DFT results

| compound | symmetry | method | average spacing between adjacent layers [Å] |
|---|---|---|---|
| InSiS3 | C2/m | r2SCAN+D3(BJ) | 10.36 |
| WO2Cl2 | Cc | r2SCAN+rVV10 | 6.994 |
| In5GaSe3S3 | Cm | HSE06+D3 | 8.424 |
| ZrTi2SnSe8 | P2/m | r2SCAN+D3(BJ) | 6.060 |
| InTaOBr4 | C2 | rVV10 | 6.253 |
| InGa5Se2S4 | Cm | HSE06+D3 | 8.078 |
| Mo2VSe6 | Cm | rVV10 | 6.391 |
| PtV2Se6 | C2/m | r2SCAN+D3(BJ) | 5.720 |
| titanium dibromide (TiBr2) | C2/m | r2SCAN+D3(BJ) | 6.686 |
| Zr2Se3Te | Cc | HSE06+D3 | 6.698 |
| NbTi2Te6 | C2/m | r2SCAN+D3(BJ) | 6.907 |
| Ti2VSn2S10 | C2/m | r2SCAN+D3(BJ) | 5.790 |
| CrTe2I | C2/m | r2SCAN+D3(BJ) | 6.668 |
| Ge3AsP2 | C2/m | r2SCAN+D3(BJ) | 6.677 |
| Zr2TiS6 | C2/m | HSE06+D3 | 5.959 |
| Hf2ZrS4Se2 | C2 | HSE06+D3 | 6.171 |
| MoVSe2Te2 | Pm | r2SCAN+rVV10 | 6.782 |
| ZrReS4 | C2/m | r2SCAN+rVV10 | 6.031 |
| Zr2Sn3S5Se5 | Cm | r2SCAN+D3(BJ) | 6.092 |
| In2Sb2S3Te3 | Pm | r2SCAN+D3(BJ) | 9.679 |
| InGa2Te3 | C2/m | HSE06+D3 | 7.815 |
| Ta4WSe10 | Cm | r2SCAN+D3(BJ) | 6.443 |
| VPtSSe3 | Cm | rVV10 | 5.813 |
| ordered Sb2Se0.5Te2.5 | P2/m | r2SCAN+D3(BJ) | 10.27 |
| HfPtS3Se | Pm | HSE06+D3 | 6.009 |
| NbS2Br2 | C2/m | HSE06+D3 | 6.652 |
| NbWSnS6 | Cm | r2SCAN+D3(BJ) | 6.111 |
| InGa5Te4S2 | Cm | r2SCAN+D3(BJ) | 7.570 |
| LuSbI6 | C2 | HSE06+D3 | 7.173 |
| Mo3S2Se4 | Cm | r2SCAN+D3(BJ) | 6.384 |
| BiSb3SeTe5 | Cm | r2SCAN+D3(BJ) | 10.26 |
| RuInI6 | C2 | rev-vdW-DF2 | 6.481 |